Calculated properties

compound, symmetry, theory, C_abs/V of a small sphere in water (400–700 nm) [μm²/μm³], C_abs/V of a small sphere in water (700–1350 nm) [μm²/μm³]
calcium palladium platinum silicide Ca2PdPt4Si3, "P-4m2, tetragonal", DFT (r2SCAN), 23, 6.2
Ca3Zn2In4, C2/m, DFT (r2SCAN), 18, 2.9
intermetallic BaMgZn2Ga2, "P-3m1, trigonal", DFT (r2SCAN), 11, 5.8
intermetallic Dy2Cu12Ga5, "R-3m, rhombohedral", DFT (r2SCAN), 21, 3.3
intermetallic Pd2AgCd3, "P4/mmm, tetragonal", DFT (r2SCAN), 31, 2.2
LaAcTh2Sb4, P2/m, r2SCAN+rVV10, 9.5, 10
intermetallic CaZn2Ga6, "P4/mmm, tetragonal", DFT (r2SCAN), 5.6, 1.8
LaCuPO, "P4/nmm, tetragonal", DFT (r2SCAN), 7.0, 14
AgAu2GeSe4, I222, r2SCAN+rVV10, 7.3, 6.1
intermetallic La4AuGa3, "Pmm2, orthorhombic", DFT (r2SCAN), 22, 6.1
Y2SnC, R-3m, DFT (r2SCAN), 21, 6.0
Mg5In2Sn, Immm, DFT (r2SCAN), 7.0, 2.6